DFT results

Q: What does DFT-HSE06 give for S incorporated on the O sublattice (site 1 of 2) in rhombohedral Ca₂ZrPbO₆ (R3, rhombohedral) (1/24 substitution)?
A: The substitution energy is 3.47 eV.

Task: estimate the DFT-HSE06 result for W incorporated on the Zr sublattice in tetragonal MgSc₂Zr (P4/mmm, tetragonal) (1/8 substitution).
Answer: substitution energy 1.27 eV